Calculated properties

Task: estimate the G0W0 from r2SCAN (with r2SCAN's spin-orbit coupling added) result for alpha-lead tetrafluorostannate (space group P4/nmm).
Answer: calculated least direct gap by G0W0 with spin-orbit coupling 5.32 eV and calculated excess of the least direct gap over the band gap by G0W0 with spin-orbit coupling 0.12 eV

Q: What does G0W0 from r2SCAN (with r2SCAN's spin-orbit coupling added) give for ordered Cs0.2Rb0.8F (space group C2/m)?
A: The calculated least direct gap by G0W0 with spin-orbit coupling is 9.67 eV and the calculated excess of the least direct gap over the band gap by G0W0 with spin-orbit coupling is 0.19 eV.